Compound; Space group; Theory; Electron density of states mass [m_e]; Effective density of conduction states at 300 K [per cm³]; Distance to the next conduction band of its spin [eV]; Hole mass [m_e]; Hole density of states mass [m_e]; Effective density of valence states at 300 K [per cm³]
manganese iridium sulfide Mn2IrS4; P4122, #91; r²SCAN; 2.3; 8.9e+19; 0.00; 5.2; 8.2; 5.9e+20